orthorhombic PbHg₂S₂Se in No. 36 was studied in HSE06, where its calculated band gap equals 2.13 eV.

orthorhombic Mo₃B₄ (molybdenum boride) in No. 71 was studied in r2SCAN, where its density of states within about 0.2 eV of the Fermi level equals 0.418 states/eV per atom.

cubic Cs₃SF in No. 221 (in the Rb₃SF lattice) was studied in LDA, where its calculated smallest direct gap equals 2.376 eV.

orthorhombic Na₂InGaTe₄ (sodium indium gallium telluride) in No. 25 was studied in HSE06, where its energy relative to the I-42m order equals 4.542 meV/atom.

Within PBEsol, δ3-molybdenum mononitride is found to have an energy of formation of -0.60 eV per atom. As measured, MoN (phase not stated) has a formation enthalpy of -17 kcal/mol.

rhombohedral Al₄BAs₄Sb in No. 160 was studied in MACE-MPA-0 (machine-learned potential), where its elastic constant C44 equals 28.44 GPa, its Poisson's ratio (Hill average) equals 0.326, its Vickers hardness (empirical estimate) equals 4.635 GPa, its longitudinal speed of sound in a polycrystal equals 5.485 km/s, its transverse speed of sound in a polycrystal equals 2.789 km/s and its elastic Debye temperature equals 328.5 K.

Within PBEsol+DMFT, rhombohedral MnCo₄Te₆ (manganese cobalt telluride) in No. 148 (under biaxial strain of -2% in the (0001) plane) (remark: not the ground state) is found to have a largest lasting moment of a d shell in the paramagnet of 2.962 μB and a largest instantaneous moment of a d shell of 3.216 μB.

Within MACE-MPA-0 (machine-learned potential), NbMoSi2C4 in P3m1 is found to have a volume of 12.2 Å³ per atom.

tetragonal Y₃PdZn₂ intermetallic in No. 123 was studied in WC, where its density of states within about 0.2 eV of the Fermi level equals 0.703 states/eV per atom.

Within r2SCAN+D3(BJ), HgSbAs in R3m is found to have a volume of 29.1 Å³ per atom.

Within PBEsol, rhombohedral Rb₂K₂CdBi₂ intermetallic in No. 166 (under biaxial strain of +2% in the (101̄0) plane) is found to have a calculated band gap of 0.27 eV.

Within HSE06, SrSnTeO6 in P312 is found to have a volume of 14.6 Å³ per atom.

tetragonal Ca₂ZrTiO₆ (calcium zirconium titanium oxide) in No. 123 was studied in DD-r2SCANH, where its calculated smallest direct gap equals 4.113 eV and its median energy of the optical transitions equals 9.157 eV.

trigonal MgGeZn₄O₆ in No. 143 was studied in PBEsol, where its volume equals 12.5 Å³ per atom.

trigonal Pt₃Zn₂Sn intermetallic in No. 164 was studied in PBEsol, where its energy of formation equals -0.41 eV per atom.

Within SevenNet-0 (machine-learned potential), rhombohedral W₂RuAl₃ intermetallic in No. 166 is found to have a shear modulus (Hill average) of 71.09 GPa, a Young's modulus (Hill average) of 190.1 GPa, an elastic constant C11 of 287.9 GPa, an elastic constant C12 of 143.7 GPa, an elastic constant C13 of 148.6 GPa and an elastic constant C33 of 287.8 GPa.